Calculated properties

[GW (G0W0@HSE06)] kyanite (Al2SiO5) in P-1, +3% uniaxial strain along [010], other dimensions held: computed minimum vertical band gap = 8.948 eV; vs measured: unstrained Al2SiO5 (kyanite, P-1): band gap = 9.4 eV (300 K, normal-incidence specular reflectance)
[PET-OMat-S+D3(BJ) (machine-learned potential)] YCuTe₂ in P-3m1: Hill shear modulus = 29.26 GPa, E_VRH = 76.01 GPa, elastic tensor component C11 = 101.5 GPa, elastic tensor component C12 = 44.83 GPa, elastic tensor component C13 = 38.17 GPa, elastic tensor component C33 = 123.1 GPa